We ran r2SCAN with semicore states on an In atom (bonded to 6 O at 2.04 to 2.40 Å) in In-Ga-Zn oxide (amorphous, 2:3:1 metal atomic ratio) (quenched sample no. 3, free of defects) (remark: such values missed their lab check, which had only other elements; a learned potential made the glass) and found that its C_Q(¹¹⁵In) is 248 MHz.
We ran optB88-vdW//rev-vdW-DF2 on SiF2I2 adsorbed on Si/Ti-terminated Ti5Si3(0001) (remark: the same calculation in rev-vdW-DF2 missed its lab check; the program warned about an electronic state; an adsorbate has partly split) and found that its Ead (negative = bound) is -2.70 eV and its ΔE_form (ref. HF(g), SiH4(g), HI(g), H2(g)) is -6.60 eV.
We ran RPBE//rev-vdW-DF2 on the reaction Si3H8* → SiH3SiHSiH3* + H* on Si-terminated PtSi(011) (axes b < a < c) precovered with 5.1 F per nm² (1.58 nm² cell) and found that its transition-state energy relative to the separately adsorbed products is 0.23 eV.
We ran RPBE on silicon diffusion along the Σ5 (210)[001] symmetric tilt grain boundary in fcc rhodium (remark: the same calculation in r2SCAN missed its lab check) and found that its energy of Si in the substitutional position above its ground-state configuration there is 0.01 eV, its E(Si_Rh + V_Rh pair) − E(most stable Si state there) is 1.02 eV and its interstitial or interstitialcy Si defect energy, with the most stable Si state there as zero is 0.00 eV.
When a metal with a share of the trapped electrons at an O vacancy (charge 0) in In-Ga-Zn oxide (amorphous, 3:2:1 metal atomic ratio) is calculated with HSE06 on r2SCAN geometries (remark: such values missed their lab check, which had only other elements; a learned potential made the glass; some sites may ionize in a larger cell; some sites aren't minima in HSE06; some sites include a lasting rearrangement of the glass), the average absolute ¹¹⁵In quadrupole coupling constant C_Q over 28 sites occupied by In is 231 MHz, the smallest absolute ¹¹⁵In quadrupole coupling constant C_Q among 28 sites where the atom is In is 100 MHz, the highest absolute value of C_Q(¹¹⁵In) across 28 sites occupied by indium is 407 MHz, the ¹¹⁵In C_Q magnitude std. dev. (1σ, 28 In sites) is 82 MHz, the mean absolute ¹¹⁵In NQCC (C_Q) for the 5 sites with 3 O in the first coordination shell is 321 MHz and the mean absolute ¹¹⁵In NQCC (C_Q) for the 14 sites with 4 O in the first coordination shell is 218 MHz.
We ran LC-ωPBE-D3(BJ)/SMD//B3LYP-D4 on Mo-O bond breaking by HF2⁻(aq) in MoO3 modeled as a MoO2(OH)-OMoO2OH cluster (6 added explicit waters, c(etchant) = 1 mol/L, via initial addition of the new group to the metal) (remark: this method missed its lab check; includes the metal's uptake of water; the metal may hold too few waters; forms with a further bridge, which can be much lower, were left out) and found that its complexation free energy at 25 °C (reactant complex minus separated reactants) is -20.7 kJ/mol, its free energy of the Mo–F bond-forming transition state TS1 relative to the isolated reactants at 25 °C is -7.0 kJ/mol, its ΔG for forming the first intermediate, with the bond unbroken and a new non-water ligand on the metal, from the separate reactants at 25 °C is -41.7 kJ/mol, its free energy of the second transition state (Mo–F bond formation and hydrogen transfer) with respect to the isolated reactants at 25 °C is -22.1 kJ/mol, its Gibbs free energy change at 25 °C from the separated reactants to the second intermediate, with the bond intact and a new non-water ligand on the metal center is -50.9 kJ/mol and its ΔG(separated reactants → Mo-O cleavage TS3) at 25 °C is -21.8 kJ/mol.
When the gas-phase reaction CH3CH2N(CH3)CH3 → N(CH3)2 + C2H5 is calculated with a collision-limit estimate on ωB97M(2)//PBE0-D3(BJ) with Lindemann falloff (remark: not checked against measurements), the log10 of the upper limit to the rate constant in s⁻¹ at 300 °C in 100 Pa of N2 is -9.9.
We ran HSE06 on a lanthanum–fluorine defect pair (La_Hf–F_O) in orthorhombic HfO2 (hafnium dioxide) (Pca21) (charge -1, spin 1/2, on the O site with 3 Hf at a mean 2.10 Å, about C1 symmetry, nucleus: F with 2 Hf at 2.15 to 2.17 Å and 1 La at 2.47 Å, part of the defect, 2.15 Å from the atom with the most spin) (remark: this charge is never the stable one; the electron may be partly the host's own; in a test radical the isotropic part was over 25% off the all-electron value) and found that its isotropic part of the fluorine-19 hyperfine coupling is -2.80 MHz and its axial component b of the fluorine-19 hyperfine interaction (A∥ = a_iso + 2b) is 3.73 MHz.
When interstitial Cl near the interface of amorphous Al2O3 on amorphous InGa3Zn2O8 (1.3 Å into the amorphous InGa3Zn2O8 from interface 2, bonded to 1 Ga + 1 In + 1 Zn at charge +1, bonded to 1 Ga + 1 Zn at charge -1, Fermi level at the VBM of amorphous InGa3Zn2O8, against Cl2 molecules) is calculated with r²SCAN (remark: one site in one model; includes a wider rearrangement of the stack; the defect moves or rebonds away from this site; not checked against measurements), the defect formation energy in charge state 0 is 1.05 eV and the defect formation energy in charge state -1 is 1.39 eV.
When antipolar orthorhombic (Pbca) Hf0.5Zr0.5O2 doped with 3.12 cat.% Zn, charge-compensated by oxygen vacancies on 1.56% of the O sites (Zr16Hf15ZnO63 SQS supercell, one configuration, matched to the polar phase's (001) plane at 0% biaxial strain, own lowest-energy orientation) is calculated with r²SCAN (remark: not checked against measurements), the shortest axis of the pseudocubic unit cell is 5.049 angstrom, the intermediate pseudocubic lattice parameter is 5.078 angstrom and the longest pseudocubic lattice parameter is 5.260 angstrom.
We ran RPBE ΔSCF on r2SCAN+rVV10 geometries on an O atom (in C3NiO3; bonded to C, and to W of the surface; one of 2 alike) of the adsorbed product of the step Ni(CO)4 → Ni(CO)3* + CO* on clean W(110) (adsorbate coverage of 0.88 per nm²) (remark: its lab check passed, but had no case like this; the product may have lower forms) and found that its O 1s BE (vs. EF, one-point calibration to experiment) is 530.75 eV.
When the etch step H2O2(g) → H2O (near the surface, with no covalent bond to it) + O (on the site's own Si and its neighbour H), with the surface's Si-H parted (the first reaction of H2O2 near the Si-Si back bond of (*Si)(*SiH)2SiH) on H-covered Si(110) with one adatom bound to each topmost Si (cell area 1.25 nm²) is calculated with r2SCAN+rVV10 (remark: this method missed its lab check on barriers; another bond may react more easily), the activation energy from the adsorbed state is 0.80 eV, the transition-state energy minus the sum of the isolated reactant energies is 0.58 eV, the energy barrier for the reverse reaction is 5.06 eV and the overall activation energy (maximum energy increase from any state to any subsequent state) is 0.80 eV.
When a vacancy–magnesium defect pair (V_Ga–Mg_Ga) in GaP (gallium monophosphide) (lowest-energy configuration for each charge state) is calculated with HSE06 (remark: the pair may not be bound; not checked against measurements), the shift of the defect formation energy on -1.5% hydrostatic volume change, q = -3, Fermi level pinned at the valence band maximum is -69 meV, the shift of the defect formation energy on +1.5% hydrostatic volume change, q = -3, Fermi level pinned at the valence band maximum is 24 meV, the formation energy shift for q = -3 at EF = EV under -2% in-plane biaxial strain on (001), energetically preferred orientation is -524 meV, the formation energy shift for q = -3 at EF = EV under +2% in-plane biaxial strain on (001), energetically preferred orientation is -461 meV, the change in defect formation energy at -1% strain under uniaxial stress along [110] for charge state -3, most favorable orientation, Fermi level at the VBM is -294 meV and the change in defect formation energy at +1% strain under uniaxial stress along [110] for charge state -3, most favorable orientation, Fermi level at the VBM is -113 meV.
We ran HSE06 on Gd on Pb's site in PbZrO3 (Pbam) (on the 4h site with 8 O neighbours at a mean 2.73 Å) (remark: the host's gap is unsure; the carriers may be the host's own; this method missed its lab check; 4f levels left out) and found that its ε(+1/−1) − Ev is 3.65 eV and its Ec − ε(+1/−1) is 0.28 eV.
When the band of the O-H stretch of hydrogen-bonded OH bonded to two Al and Hf (the lower in wavenumber of 2 such; one mode per cell) at the reacting site after the step O-H* + Hf(OMe)4 → O-Hf(OMe)3* + MeOH on hydroxyl-terminated α-Al2O3(0001) (15.3 μ-OH/nm²) (1.4 nm² surface cell) is calculated with r2SCAN+rVV10 (remark: the product may have lower forms), the average interatomic distance in the bonds that stretch is 0.973 angstrom, the k∥ (Cartesian, interatomic, along the bond) is 43.9 eV/Å² and the H···O H-bond distance is 2.00 angstrom.
We ran HISS on an oxygen–hafnium defect pair (O_i–Hf_Si) in beta-trisilicon tetranitride (M_tot = 1 μ_B at q = -1, M_tot = 0 μ_B at q = -2, metastable state at q = -2) (remark: one charge is never the lowest (negative U); such barriers missed their lab check, and real ones can be far lower) and found that its electron capture barrier Eb (classical, CCD, initial charge state q = -1) is 0.62 eV, its Marcus activation energy for electron capture by the defect in charge state -1 is 0.92 eV and its Marcus barrier for hole capture in charge state -2 is 0.27 eV.